formula	space group	case	functional	remark	result
AlLa₃Zn₂	P4/mmm	(1 1 0)-oriented surface, 5.2 Å film	HSE06 hybrid DFT	-	theoretical energy band gap 0.0 eV
ordered RbCl₀.₂I₀.₈	Immm	(0 0 1)-oriented surface, 12.7 Å film	PET-OMat-S (machine-learned potential)	-	surface energy σ 0.2 J m-2
AgPdSc	I4mm	(1 1 0)-oriented surface, 9.7 Å film	vdW-DF-cx	doubtful	DOS within ~0.2 eV of E_F 0.613 states/eV per atom
CuHf₄Si	P4/mcc	neutral Hf vacancy, 24-atom cell, from the pure elements	DFT (PBEsol)	-	defect formation energy 3.4 eV